{"compound": "c-GaN with 10^15.7 cm⁻³ of Mg incorporated during growth (800 °C, anion share 1, 10^−1 bar hydrogen) and a subsequent anneal at 800 °C", "method": "VASP (PBEsol with hybrid band edges)", "remark": "hydrogen from H2 or its compound with the anion, whichever gives it the lower chemical potential", "acceptor transition level relative to the VBM [eV]": 0.127}
{"compound": "GeO₂ doped to 10^16.3 cm⁻³ with aluminum, grown at 1300 °C in 10^0 bar of hydrogen with the anion chemical potential a fraction 1 of the way from the anion-poor to the anion-rich limit, and subsequently annealed at 1300 °C", "method": "VASP (PBEsol)", "remark": "hydrogen from H2 or its compound with the anion, whichever gives it the lower chemical potential", "acceptor transition level relative to the VBM [eV]": 0.112}
{"compound": "nitrogen-doped Cu₂O with a dopant concentration of 10^17.1 cm⁻³, grown at 1100 °C and anion share 0.62", "method": "VASP (PBEsol with hybrid band edges)", "acceptor transition level relative to the VBM [eV]": 0.512, "log₁₀(compensating charge density/cm⁻³)": 19.7}